DFT results

Within DFT (r2SCAN), MnRh₄CuAl₂ (space group P4/mmm, #123) is found to have a net moment of 0.00 μB/atom.
MgCoCu (space group Imma, #74) was studied in DFT (r2SCAN), where its mean Bader basin volume (Mg) equals 5.9 Å³, its mean Bader basin volume (Co) equals 17.8 Å³ and its mean Bader basin volume (Cu) equals 17.5 Å³.